According to ωB97X-D3(BJ), the transition state of the gas-phase protolysis Al(CH3CH(CH3)O)(CH3)I + HI → Al(CH3CH(CH3)O)I2 + CH4 (singlet path) has a length of the breaking Al–C bond of 2.01 Å, a breaking-bond Al-C MBO of 0.90, a length of the breaking H–I bond of 1.77 Å, a breaking-bond H-I MBO of 0.63, an incipient Al–I bond distance of 2.78 Å and a MBO(Al···I) for the bond being formed of 0.49. At the ωB97X-D3(BJ) level, the pre-reaction complex of the gas-phase ligand exchange AlH(CH<sub>3</sub>)Cl + AlH<sub>3</sub> → AlH<sub>2</sub>Cl + AlH<sub>2</sub>(CH<sub>3</sub>) (multiplicity: singlet) shows a r(Al–C) for the bond made in the reaction of 3.94 Å and a Mayer bond order of the Al–C bond formed in the reaction of 0.00.